K₃LaY₂Se₆ in C2/m | r2SCAN+rVV10 | 3p orbital population per K atom (occupied states): 6.0 | centre of gravity of the occupied K 3p states with respect to the top of the valence band: -12.99 eV | 5d orbital population per La atom (occupied states): 1.8 | 4f orbital population per La atom (occupied states): 0.2 | centre of gravity of the occupied La 4f states with respect to the top of the valence band: -0.81 eV | 4d orbital population per Y atom (occupied states): 1.7
C12H19N3O5 in C2 | r2SCAN+rVV10 | 2p orbital population per C atom (occupied states): 2.6 | centre of gravity of the occupied C 2p states with respect to the top of the valence band: -5.14 eV | 1s orbital population per H atom (occupied states): 0.6 | centre of gravity of the occupied H 1s states with respect to the top of the valence band: -5.36 eV | 2p orbital population per O atom (occupied states): 4.7 | centre of gravity of the occupied O 2p states with respect to the top of the valence band: -3.54 eV